r²SCAN predicts that N in place of O with additional H near the interface of amorphous SiO2 atop amorphous InGaZnO4 in model 2 (3.5 Å into the a-InGaZnO4 from interface 2) (remark: one site in one model; not checked against measurements) has a binding energy (positive if bound) relative to a free H atom (charge 0 before and after) of 4.49 eV, a binding energy (positive if bound) relative to a free H atom (Fermi level at mid-gap of amorphous InGaZnO4) of 4.41 eV and a binding energy (positive if bound) relative to a free H atom (Fermi level at the CBM of amorphous InGaZnO4) of 3.66 eV.
HSE predicts that C_Si–H complex near the SiO2/4H-SiC(11-20) interface (d = 0.9 Å into 4H-SiC from interface 1) (remark: one site in one model; its depth differs with its charge; not checked against measurements) has a binding energy (positive if bound) relative to a free H atom (charge 0 before and after) of 2.03 eV.
HISS predicts that O on N's site with added H near the interface of Si3N4 on the polar faces of Al0.25Ga0.75N (4.1 Å deep in Al0.25Ga0.75N, measured from interface 1, its cation face (0001) adjoining Si3N4) (remark: one site in one model; not checked against measurements) has a binding energy (positive if bound) relative to a free H atom (charge +1 before and after) of -0.25 eV.
HISS gives the C-for-O substitution with H introduced near the bixbyite In2O3(001)/amorphous Al2O3 heterointerface (0.4 Å into the a-Al2O3 from interface 1) (remark: one site in one model; includes a wider rearrangement of the stack; the defect moves or rebonds away from this site; not checked against measurements) a binding energy (positive if bound) relative to a free H atom (charge +4 before and after) of 1.86 eV.
r²SCAN gives the oxygen vacancy with an added hydrogen atom near the interface of orthorhombic Hf0.5Zr0.5O2(100) deposited on amorphous Al2O3 (0.0 Å into the a-Al2O3 from interface 1) (remark: one site in one model; not checked against measurements) a binding energy (positive if bound) relative to a free H atom (charge +1 before and after) of 3.58 eV, a binding energy (positive if bound) relative to a free H atom (charge 0 before and after) of 3.00 eV, a binding energy (positive if bound) relative to a free H atom (charge -1 before and after) of 3.22 eV and a binding energy (positive if bound) relative to a free H atom (Fermi level at the CBM of orthorhombic Hf0.5Zr0.5O2) of 3.18 eV.
HISS gives an N vacancy with added H near the Si3N4/Si(001) interface (3.7 Å into the a-Si3N4 from interface 1) (remark: one site in one model; not checked against measurements) a binding energy (positive if bound) relative to a free H atom (charge 0 before and after) of 3.26 eV, a binding energy (positive if bound) relative to a free H atom (charge -1 before and after) of 1.41 eV, a binding energy (positive if bound) relative to a free H atom (Fermi level at mid-gap of Si) of 3.17 eV and a binding energy (positive if bound) relative to a free H atom (Fermi level at the CBM of Si) of 2.84 eV.
r²SCAN gives an O vacancy with added H near the interface of monoclinic HfO2(001) on amorphous SiO2 (0.5 Å into the monoclinic HfO2 from interface 2) (remark: one site in one model; not checked against measurements) a binding energy (positive if bound) relative to a free H atom (charge 0 before and after) of 2.40 eV, a binding energy (positive if bound) relative to a free H atom (charge -1 before and after) of 3.51 eV and a binding energy (positive if bound) relative to a free H atom (Fermi level at the CBM of monoclinic HfO2) of 3.51 eV.
r²SCAN gives oxygen-vacancy–hydrogen complex near the interface of an amorphous HfO2 film on amorphous Al2O3 (0.1 Å into the a-Al2O3 from interface 1) (remark: one site in one model; not checked against measurements) a binding energy (positive if bound) relative to a free H atom (charge 0 before and after) of 3.00 eV, a binding energy (positive if bound) relative to a free H atom (charge -1 before and after) of 3.23 eV and a binding energy (positive if bound) relative to a free H atom (Fermi level at the CBM of amorphous HfO2) of 3.23 eV.
r²SCAN gives an O dangling bond (backed by one Si) with added H near the interface of SiO2 on Si(001) under 1.5% biaxial compression (5.4 Å into the amorphous SiO2 from interface 1) (remark: one site in one model; a nearby site is lower; a lower state of another sort isn't counted; a lower structure may be missing; the same calculation in HSE06 missed its lab check) a binding energy (positive if bound) relative to a free H atom (Fermi level at the VBM of Si) of 4.89 eV, a binding energy (positive if bound) relative to a free H atom (Fermi level at mid-gap of Si) of 4.60 eV and a binding energy (positive if bound) relative to a free H atom (Fermi level at the CBM of Si) of 4.31 eV.
HISS gives the nitrogen vacancy with an added hydrogen atom near the interface of SiO2 deposited on the polar faces of GaN (at a depth of 3.9 Å in GaN, measured from interface 1 between its Ga face (0001) and SiO2) (remark: one site in one model; the passivant doesn't stay bonded at the defect; not checked against measurements) a binding energy (positive if bound) relative to a free H atom (charge +2 before and after) of 3.44 eV, a binding energy (positive if bound) relative to a free H atom (Fermi level at the VBM of GaN) of 2.50 eV and a binding energy (positive if bound) relative to a free H atom (Fermi level at mid-gap of GaN) of 2.28 eV.
r²SCAN gives P occupying a lattice site of Si with additional H near the interface between a film of Si4O5N2 and its Si(001) substrate (d_int = 7.7 Å (in Si, from interface #1)) (remark: one site in one model; not checked against measurements) a binding energy (positive if bound) relative to a free H atom (Fermi level at mid-gap of Si) of 1.32 eV and a binding energy (positive if bound) relative to a free H atom (Fermi level at the CBM of Si) of 1.70 eV.